{"compound": "Mo(110) with 0.9 F/nm² on the terrace", "system": "etch step *MoF3 + *F → MoF4(g) (the Mo is an adatom, and takes F from the terrace), 1.12 nm² supercell", "method": "rev-vdW-DF2//r2SCAN+rVV10", "remark": "not checked against measurements; the open-shell product is less sure; the path was followed in a higher electronic state", "overall barrier (largest rise from any state to a later one, desorption included) [eV]": 4.01}
{"compound": "(100) germanium with a 2×1 dimer reconstruction and every dimer atom singly H-terminated", "system": "etch step (*Ge)GeH3 + H(g) → *Ge• + GeH4(g) (H• breaking the last Ge-Ge back bond; once the site has reacted with 2 H2), cell area 1.28 nm²", "method": "rev-vdW-DF2//r2SCAN+rVV10", "remark": "r2SCAN+rVV10 missed its lab check on barriers; no saddle was found; semilocal DFT tends to lower or remove radicals' barriers", "overall barrier (largest rise from any state to a later one, desorption included) [eV]": 0.27}
{"compound": "F-covered amorphous HfO2 (6.7 F atoms/nm²)", "system": "etch step *HfF5 + *O + HF(g) + H2O(g) → *HfF5-F + *O-H + H2O(g) (HF splitting its H-F bond over HfF5 and O, with H2O as the proton's relay), at a site where one Hf atom starts bonded to F at 1.89, F at 2.06, F at 2.09, F at 2.15, F at 2.16, O at 1.96 Å, 1.19 nm² cell", "method": "r2SCAN+rVV10", "remark": "not checked against measurements; a barrierless path may exist; a better way to the gas may need less; a higher saddle may lie on the way; a lower path may exist; one patch of a glass that a learned potential made; one site of one small amorphous model; the saddle may be that of another motion; the surface is metastable, as it has a lower form", "overall barrier (largest rise from any state to a later one, desorption included) [eV]": 1.46}
{"compound": "F migration toward the Si-terminated (10-12) face of TaSi2 from below", "system": "1.0 × 10¹⁴ F atoms/cm², migration from the most favorable site 2.15–4.3 Å deep to the most favorable one no deeper than 2.15 Å", "method": "BEEF-vdW on rescaled rev-vdW-DF2 geometries", "remark": "not checked against measurements; a host atom moved far off its site; the saddle leads to a state with a displaced host atom", "overall barrier (without zero-point energy) [eV]": 0.69}